Simulation summary

When a free-standing ZrO2 slab (parent phase: polar orthorhombic Pca21, orientation: (100), cation layers: 6) (polar axis: c, supercell: 1×2 (51 Å²), surfaces: bare, defects per supercell: 1 Ba_Zr + 1 V_O, dopant position: second cation layer) is calculated with one-shot HSE06 on r2SCAN+rVV10 orbitals and geometries (remark: not checked against measurements; includes a lasting rearrangement of the host), the ΔE_sol per Ba, B1 BaO → m-ZrO2 is 0.671 eV per Ba.